Calculated properties

| Compound | Symmetry | System | measured | Theory | Remark | Result |
|---|---|---|---|---|---|---|
| FeAlGe | I4mm | - | - | v2-sregTM | - | density of states within about 0.4 eV of the Fermi level 0.195 states/eV per atom; spin polarisation near the Fermi level 83.88 %; largest spin moment on one atom 1.151 μB |
| MnTiF6 | Fm-3m | Cl replacing F, 1/24 substitution | - | LDA | doubtful: it includes the strain energy of another functional's geometry | substitution energy 2.5 eV |
| SnGeSe2 | P21/m | sheet, 1 layer | - | optB86b-vdW | - | electron affinity 3.5 eV |
| ZrS2Br2 | P-1 | sheet, 4 layers | - | HISS | doubtful: the cell may not be fully relaxed | theoretical band gap 2.7 eV |
| WB4 | Immm | - | - | LDA | - | density of states within about 0.4 eV of the Fermi level 0.097 states/eV per atom |
| TiCo2Al2 | - | (100) surface slab, thickness ~11 Å, Ru replacing the outermost Al atoms | - | EV93 | doubtful | work function 3.8 eV |
| GaSiGe2C3N | Pm | - | - | PET-OMAD-S (machine-learned potential) | - | shear modulus (Hill average) 141.0 GPa; Young's modulus (Hill average) 337.9 GPa; highest zone-centre vibration of the computed cell 802.8 cm⁻¹; energy of mixing from GaSi3C3N and GaGe3C3N in the Pm structure 20.58 meV/atom; Poisson's ratio (Hill average) 0.198; Vickers hardness (empirical estimate) 21.30 GPa |
| Pb2Ge8SeS3Te6 | Cm | - | - | PBEsol | - | formation energy -0.2 eV/atom |
| LaHfNbN3 | P21/m | - | - | vdW-DF-cx | - | density of states within about 0.4 eV of the Fermi level 0.332 states/eV per atom |
| luzonite Cu3AsS4 | - | Li replacing As, 1/4 substitution | - | r2SCAN | - | substitution energy -0.7 eV |
| W2N3 | P63/mmc | C replacing N (3-fold site), 1/24 substitution | - | r²SCAN+rVV10 | - | density of states within about 0.4 eV of the Fermi level 0.355 states/eV per atom |
| Sr3Cd2P4 | C2/m | Ge substituting for P (8-fold site), 1 in 16 | - | HSE06 | - | theoretical gap between filled and empty levels 0.000 eV |
| Y3LuSc4In4O2 | Amm2 | - | - | SevenNet-0 (machine-learned potential) | - | formation energy -1.2 eV/atom |
| Ti6Rh7Al16 | Fm-3m | Co replacing Rh (site 1 of 2), 1/7 substitution | - | HSE06 | - | density of states within about 0.4 eV of the Fermi level 0.443 states/eV per atom |
| WTi2S6 | P-31m | - | - | PBEsol | - | density of states within about 0.4 eV of the Fermi level 0.559 states/eV per atom; spin polarisation near the Fermi level 2.63 %; largest spin moment on one atom 0.581 μB |
| LaZrPd2 | P4/mmm | - | - | HSE06 | - | density of states within about 0.2 eV of the Fermi level 0.584 states/eV per atom; mean Fermi velocity 5.466 10⁵ m/s |
| BaPdGe3(100) | I4mm | thickness t = 6.8 Å | - | HSE06 | doubtful: it includes the strain energy of another functional's geometry | surface energy 0.7 J/m2 |
| Hf4CN | I41md | (100) surface, 7.5 Å film | - | BEEF-vdW | - | density of states within about 0.2 eV of the Fermi level 0.750 states/eV per atom |
| triclinic CuWO4(100) | - | thickness t = 13.9 Å | - | PBEsol | not the ground state | density of states within about 0.2 eV of the Fermi level 0.372 states/eV per atom; spin polarisation near the Fermi level -24.58 %; largest spin moment on one atom 0.511 μB |
| Mg2Co3Ga | R-3m | - | - | r2SCAN | - | density of states within about 0.4 eV of the Fermi level 0.441 states/eV per atom; spin polarisation near the Fermi level -26.54 %; largest spin moment on one atom 1.611 μB |
| Co(0001) | R-3m | thickness t = 14.7 Å | Co (phase not stated): mean surface energy 2.282 J/m² (high temperature, printed temperature unit doubtful) | r2SCAN | - | surface energy 2.3 J/m2 |
| WMo2S3Se3 | P3m1 | Bi replacing Se (site 2 of 3), 1/12 substitution | - | r²SCAN+D3(BJ) | - | lattice constant a 3.233 Å; lattice constant c 19.31 Å; mean distance from the doped site to its 3 nearest neighbours 2.855 Å; change in volume per atom 1.470 % |
| HfMoGe(100) | Pnma | thickness t = 13.9 Å | - | r²SCAN+SOC | - | work function 3.2 eV |
| CdZn4SeTe4 | R3m | (11-20) surface, 8.6 Å film | - | r²SCAN+SOC | doubtful: it includes the strain energy of another functional's geometry | surface energy 0.3 J/m2 |